DFT results

| Compound | Space group | Theory | Result |
|---|---|---|---|
| monoclinic GeSc2Te4 | C2/m | the study of doping limits (r2SCAN+rVV10, against HSE06's band edges) | depth of the n-type pinning level below the bottom of the conduction band 0.61 eV; p-type pinning level E_pin − E_VBM 0.38 eV |
| monoclinic AgBiO2 | P2_1/m | the study of doping limits (r2SCAN+rVV10, against HSE06's band edges) | depth of the n-type pinning level below the bottom of the conduction band 0.65 eV |
| tetragonal Ba3Cl2Ho2O5 | I4/mmm | the study of doping limits (r2SCAN, against HSE06's band edges) | depth of the n-type pinning level below the bottom of the conduction band 0.69 eV; p-type pinning level E_pin − E_VBM 1.04 eV |
| triclinic P10Si7Sr | P1 | the study of doping limits (r2SCAN, against HSE06's band edges) | depth of the n-type pinning level below the bottom of the conduction band -0.50 eV; p-type pinning level E_pin − E_VBM 0.34 eV; lower of the n-type and p-type doping limits -0.50 eV |
| AlTeI | Pnma | the study of doping limits (r2SCAN+rVV10, against HSE06's band edges) | depth of the n-type pinning level below the bottom of the conduction band 0.09 eV |
| O3-NaRhO2 | R-3m | the study of doping limits (r2SCAN, against HSE06's band edges) | depth of the n-type pinning level below the bottom of the conduction band 1.107 eV; p-type pinning level E_pin − E_VBM -2.09 eV |
| tetragonal ErFS | P4/nmm | the study of doping limits (r2SCAN+rVV10, against HSE06's band edges) | depth of the n-type pinning level below the bottom of the conduction band -1.31 eV; p-type pinning level E_pin − E_VBM -0.07 eV; higher of the two doping limits, each measured into the gap from its band edge -0.07 eV |
| orthorhombic AgInSeTe | I2_12_12_1 | the study of doping limits (r2SCAN+rVV10, against HSE06's band edges) | depth of the n-type pinning level below the bottom of the conduction band 0.04 eV; p-type pinning level E_pin − E_VBM 0.08 eV |